DFT results

compound & symmetry & system & theory & result \\
\hline
monoclinic Hg$_{2}$InSe & C2/m & (110) slab, film thickness 3.9 Å & DFT (PBEsol) & mean distance to the closest neighbouring atom 2.752 Å; film thickness (nucleus to nucleus) 3.680 Å; minimum distance between any two atoms 2.641 Å \\
monoclinic CsCl$_{2}$ & C2/m & (010) slab, film thickness 11.8 Å & PET-OMat-S (machine-learned potential) & surface formation energy 0.20 J/m² \\